Within r²SCAN+rVV10, an atomically thin sheet of BiSbSe2Te (C2/m, monoclinic) (2L) is found to have an EA of 4.73 eV.
Within DFT (PBE), the (100) intermetallic La2Ni2In surface (P4/mbm, tetragonal) (thickness t = 11.3 Å) (remark: doubtful: it includes the strain energy of another functional's geometry) is found to have a specific surface energy of 1.04 J/m².
Within DFT (PBEsol), a V(O)⁰ center in sodium nickel oxide Na2NiO2 (P-3m1, trigonal) (35-atom supercell, referenced to the pure elements) is found to have a ΔEf of 2.27 eV.
A Sc(Zr) center in ordered Hf0.5Zr0.5N (P-6m2, hexagonal) (1/9 substitution) was studied in DFT (r2SCAN), where its length of lattice vector a equals 3.157 Å, its lattice parameter c equals 5.446 Å, its average distance from the dopant site to its 6 nearest neighbors equals 2.294 Å and its relative change in mean atomic volume equals -0.281 %.
Within DFT (PBEsol), the (010) ordered GeS0.5Se0.5 surface (Cm, monoclinic) (thickness t = 3.8 Å) is found to have an EA of 3.98 eV.
A V(W)⁰ center (next to 6 S) in W2Mo2S5Se3 (P3m1, trigonal) (simulation box of 48 atoms) was studied in optB86b-vdW (remark: doubtful), where its net μ_spin per cell equals 0.078 Bohr magnetons.
the (100) ordered Sn0.5Si0.5O2 surface (P-42_1m, tetragonal) (thickness t = 8.9 Å) was studied in DFT (PBEsol), where its mean distance to the closest neighbouring atom equals 1.798 Å, its extent of the slab's atomic coordinates along the surface normal equals 8.772 Å and its minimum distance between any two atoms equals 1.683 Å.
Within revPBE, the (110) surface of CuSn4 (Ccce) (11.1 Å film) (remark: doubtful) is found to have a DOS near EF (about ±0.2 eV) of 0.451 states/eV per atom.
the (111) diamond-cubic Ge surface (Fd-3m, cubic) (16.4 Å slab, dangling bonds saturated with H) was studied in DFT (PBEsol), where its surface formation energy with respect to the bulk and H2 molecules equals 0.314 J/m².
the (010) Cd2HgSTe2 surface (Imm2, orthorhombic) (thickness t = 8.9 Å) was studied in r²SCAN+rVV10, where its E_vac − E_VBM equals 5.52 eV.
In3Al2As2Sb3 (Imm2, orthorhombic) was studied in DFT (PBE), where its length of lattice vector a equals 4.443 Å, its b equals 4.446 Å, its lattice parameter c equals 31.30 Å, its density equals 4.907 g cm⁻³, its mean distance to the closest neighbouring atom equals 2.681 Å and its minimum distance between any two atoms equals 2.558 Å.
the magnesium cadmium mercury sulfide MgCd2Hg3S6 (Cm, monoclinic) was studied in PET-OMAD-S (machine-learned potential), where its GH equals 15.73 GPa, its E_Hill equals 43.31 GPa, its maximum phonon frequency at Γ (simulation cell) equals 331.8 cm^-1, its E_mix (ref. CdHgS2 and MgHgS2, both R3m) equals -0.128 meV per atom, its Poisson's ratio (Voigt–Reuss–Hill average) equals 0.376 and its polycrystalline longitudinal sound velocity equals 3.678 km/s.